Cd3ZnSe3Te [Cm] was studied in HSE06, where its unit cell dimension a equals 16.07 Å, its unit-cell edge length b equals 4.329 Å, its unit cell dimension c equals 7.531 Å, its mass per unit volume equals 5.497 g cm⁻³, its avg. NN distance rNN equals 2.597 Å and its lattice angle β of the conventional cell equals 117.8 deg.
Hf3NbC2N2 [Pmm2] was studied in HSE06, where its D(E) averaged from about 0.2 eV below to about 0.2 eV above EF equals 0.208 states/eV per atom.
Within PBEsol, NiSbO2 [#20] (uniaxial [100] strain of +2%) is found to have a D(E) averaged from about 0.2 eV below to about 0.2 eV above EF of 0.196 states/eV per atom, a spin polarisation near the Fermi level of -71.70 %, a maximum spin magnetic moment on a single atom of 0.929 Bohr magnetons, a strain energy of 1.480 meV/atom and an axial stress under uniaxial loading (tensile positive) of 1.807 GPa.
LaPO3 [#160] was studied in r2SCAN, where its mass per unit volume equals 4.596 g cm⁻³, its avg. NN distance rNN equals 1.748 Å, its unit cell dimension a equals 6.481 Å, its unit cell dimension c equals 6.493 Å and its mean P-site bond distance (CN = 3) equals 1.601 Å.
Sr2TiAlO6 [Fm-3m] was studied in PBEsol, where its D(E) averaged from about 0.2 eV below to about 0.2 eV above EF equals 0.433 states/eV per atom, its Voigt–Reuss–Hill shear modulus equals 104.7 GPa, its E_VRH equals 261.3 GPa, its elastic stiffness c11 equals 308.2 GPa, its elastic stiffness c12 equals 105.5 GPa and its elastic stiffness c44 equals 107.0 GPa.
Within MACE-MPA-0 (machine-learned potential), Ta6O [#12] (at a pressure of 20 GPa) (remark: without LO-TO splitting) is found to have a highest phonon wavenumber at q = 0 (without LO–TO splitting) of 593 cm⁻¹.
AuPtTi [#129] was studied in N12, where its atomic volume equals 15.9 Å^3/atom.
gamma-GaSe [R3m] was studied in r²SCAN+D3(BJ), where its mass per unit volume equals 5.042 g cm⁻³, its avg. NN distance rNN equals 2.443 Å, its unit cell dimension a equals 3.754 Å, its unit cell dimension c equals 24.07 Å and its mean Ga-site bond distance (CN = 4) equals 2.450 Å. Measurements on it find a = 3.755, c = 23.91 Å (γ (3R)). Measurements on GaSe (phase not stated) find a density of 5.03 g/cm³ (298 K).